First-principles data

* Cr4Sc2Si3C3 [C2/c]: DFT (r2SCAN) ρ × λ (worst axis) 94.3 ×10⁻¹⁶ Ω m²
* RhNi15Fe4 [P4/mmm]: DFT (r2SCAN) ρ × λ (worst axis) 12.8 ×10⁻¹⁶ Ω m², degree of spin polarization of the current 69 %
* Ga11ZnCo4 [P2/m]: DFT (r2SCAN) ρ × λ (worst axis) 53.8 ×10⁻¹⁶ Ω m²
* Sr2ZnGa2 [C2/m]: DFT (r2SCAN) ρ × λ (worst axis) 37.2 ×10⁻¹⁶ Ω m²
* IrInO4 [P2_1/c]: DFT (r2SCAN) ρ × λ (worst axis) 154 ×10⁻¹⁶ Ω m²
* ordered W5Ge0.5Si2.5 [I422]: DFT (r2SCAN) ρ × λ (worst axis) 18.3 ×10⁻¹⁶ Ω m²
* Zn3Cu2Pd4 [P-3m1]: DFT (r2SCAN) ρ × λ (worst axis) 15.7 ×10⁻¹⁶ Ω m²
* Au6La5Ca [Immm]: DFT (r2SCAN) ρ × λ (worst axis) 16.9 ×10⁻¹⁶ Ω m²
* Ga3Ni4Sr2Ge [P-4m2]: DFT (r2SCAN) ρ × λ (worst axis) 30.0 ×10⁻¹⁶ Ω m²
* Al2MgLa2 [P4/mbm]: DFT (r2SCAN) ρ × λ (worst axis) 32.6 ×10⁻¹⁶ Ω m², degree of spin polarization of the current -17 %
* AgS [Cmcm]: DFT (r2SCAN) ρ × λ (worst axis) 276 ×10⁻¹⁶ Ω m²
* Zn12Mg5Ba2 [R-3m]: DFT (r2SCAN) ρ × λ (worst axis) 26.5 ×10⁻¹⁶ Ω m²